CuAl in C2/m, stoichiometric crystal, cell with β = 125° by r²SCAN + transition-state theory with r²SCAN vibrations (remark: this method missed its lab check on diffusion in compounds; leaves out a mechanism that could be faster; a lower path may exist) => prefactor of the net-transport (not tracer) diffusivity of Al (along c) 0.5 cm²/s, activation volume of the net-transport (not tracer) diffusivity of Al (along c) 0.56 atomic volumes